Simulation summary

At the B2GP-PLYP-D3(BJ)//ωB97X-D3(BJ) level, the electron-induced heterolysis Zr(CF3)Cl3 → ZrCl3⁺ + CF3⁻ in the gas phase (remark: not checked against measurements) shows a thermochemical threshold at 0 K of 8.96 eV.
At the ωB97M-V//ωB97X-D3(BJ) level, the gas-phase dissociative electron attachment e⁻ + GaH3(NHMe2) → GaH3⁻ + HNMe2 (remark: not checked against measurements) shows a thermochemical threshold at 0 K of 0.78 eV.